La2ThS5 in Pnma, No. 62 | DFT (r2SCAN) | d_NN(Th–S): 2.75 Å | d_NN(La–S): 2.94 Å
Hf2CP in P6_3/mmc, No. 194 | DFT (r2SCAN) | d_NN(Hf–C): 2.34 Å | d_NN(Hf–P): 2.63 Å
Bi4Te5S in Cm, No. 8 | r²SCAN+rVV10 | d_NN(Bi–S): 2.72 Å | d_NN(Bi–Te): 3.04 Å
SrS3 in Aea2, No. 41 | r²SCAN+rVV10 | shortest S–S bond length: 2.08 Å | d_NN(Sr–S): 2.98 Å
BaCa2P2 in P-3m1, No. 164 | r²SCAN+rVV10 | d_NN(Ca–P): 2.86 Å | d_NN(Ba–P): 3.40 Å
YbZnPb in P6_3mc, No. 186 | DFT (r2SCAN) | d_NN(Zn–Pb): 2.81 Å | d_NN(Yb–Zn): 3.06 Å
LiBaPO4 in P31c, No. 159 | DFT (r2SCAN) | d_NN(P–O): 1.54 Å | d_NN(Li–O): 1.89 Å | d_NN(Ba–O): 2.77 Å
BSe in R-3m | r²SCAN+rVV10 | shortest B–B bond length: 1.68 Å | d_NN(B–Se): 2.09 Å
Tl2SnAs2S6 in P-3, No. 147 | r²SCAN+rVV10 | d_NN(As–S): 2.25 Å | d_NN(Sn–S): 2.57 Å | d_NN(Tl–S): 3.21 Å
BaPdF6 in R-3m, No. 166 | DFT (r2SCAN) | d_NN(Pd–F): 1.92 Å | d_NN(Ba–F): 2.81 Å
AgSb2F12 in P-1 | r²SCAN+rVV10 | d_NN(Sb–F): 1.85 Å | d_NN(Ag–F): 2.11 Å
Cu2BeSiTe4 in I-42m, No. 121 | r²SCAN+rVV10 | d_NN(Be–Te): 2.48 Å | d_NN(Cu–Te): 2.53 Å | d_NN(Si–Te): 2.56 Å